Calculations on CaY2O4 (#63) with GW (G₀W₀@r²SCAN) yield a calculated band gap of 5.07 eV.
With PET-OMAD-S (machine-learned potential), we obtain for ordered CdS0.2Te0.8 (#44) a formation energy of -0.41 eV per atom.
Calculations on GaAl2N3 (#139) with DFT-r2SCAN yield a volume of 8.6 Å³ per atom.
Calculations on HgAl2 (#225) with SOGGA yield a lowest optical phonon at the zone centre (negative if imaginary) of 207.4 cm⁻¹.
Calculations on NaZn2AlS4 (#121) with DFT-HSE06 yield a bulk modulus of 61 GPa.
With DFT-PBEsol, we obtain for ScAgSSe (#160) an elastic Debye temperature of 242.6 K.
Calculations on CrSnO2 (#194) (under biaxial strain of +0.75% in the (11-20) plane) with optB88-vdW+U yield a density of states within about 0.2 eV of the Fermi level of 0.103 states/eV per atom, a spin polarisation near the Fermi level of 1.28 % and a largest spin moment on one atom of 3.029 μB.
Calculations on BaPtSe (P63/mmc) with DFT-r2SCAN yield a formation energy of -1.33 eV per atom.
Calculations on Ba2LaTaO6 (#148) (under uniaxial strain of +2.4% in the [1-100] direction) with DFT-PBEsol (remark: doubtful: the cells may differ in a second way, such as a distortion that only some of them made, so their differences needn't come from the stated change) yield a lowest optical phonon at the zone centre (negative if imaginary) of 76.04 cm⁻¹.
Calculations on Ti6Mn3Al2Tl (Cmmm) (on the lattice of Ti6Mn3TlIn2) with PET-OMat-S (machine-learned potential) yield a lowest optical phonon at the zone centre (negative if imaginary) of 84.03 cm⁻¹.
With SOGGA, we obtain for TiAl4 (#87) a volume of 15.8 Å³ per atom.
Calculations on MgCd2SeSTe (#8) with DFT-HSE06 yield a formation energy of -0.89 eV per atom.
With DFT-HSE06, we obtain for In2Ga2NAs3 (#8) a volume of 21.9 Å³ per atom.
Calculations on InGaSbAs (#9) with optB88-vdW (remark: doubtful: it includes the strain energy of another functional's geometry) yield a formation energy of -0.17 eV per atom.
Calculations on CaAgO2 (#123) with DFT-r2SCAN yield a volume of 13.4 Å³ per atom.
Calculations on CoPt3Al4 (#146) (under 1.5 GPa) with DFT-r2SCAN yield a density of states within about 0.2 eV of the Fermi level of 0.580 states/eV per atom.